DFT results

r2SCAN gives the (110) AlTiNi2 surface [Fm-3m, no. 225] (remark: on (110), with the saddle 0.45 eV below the gas) a ΔE‡_diss from NH3(g) (r²SCAN) of 0.00 eV.